Calculated properties

[mBEEF] LaCuGaAl2 in Imm2, orthorhombic (remark: doubtful: it includes the strain energy of another functional's geometry): ΔEf = -0.55 eV atom⁻¹
[PET-OMAD-S+D3(BJ) (machine-learned potential)] YHTeSe in Pm, monoclinic: ΔEf = -0.94 eV atom⁻¹
[HSE06 hybrid DFT] TiNb2Mo3 in Amm2, orthorhombic: ΔEf = -0.05 eV atom⁻¹
[DFT (PBEsol)] Cr5FeIr2N2 in I4/mmm, tetragonal: ΔEf = -0.34 eV atom⁻¹
[rVV10] Pb3CdSSe3 in Imm2, orthorhombic: ΔEf = -0.53 eV atom⁻¹
[WC] hexagonal Co2Ge: ΔEf = -0.10 eV atom⁻¹
[rVV10] TiBr2Cl in P1, triclinic: ΔEf = -1.62 eV atom⁻¹
[r2SCAN meta-GGA] In2SeMoO8 in Cmmm, orthorhombic: ΔEf = -1.50 eV atom⁻¹
[r2SCAN meta-GGA] Zr3ON in R32, rhombohedral: ΔEf = -1.96 eV atom⁻¹
[r2SCAN meta-GGA] BaSc2S2Se2 in Cccm, orthorhombic: ΔEf = -2.06 eV atom⁻¹
[DFT (PBEsol)] Ga2ScAsS3 in Cm, monoclinic: ΔEf = -0.82 eV atom⁻¹
[SG4] CdIn2GeAs4 in I-42m: ΔEf = -0.07 eV atom⁻¹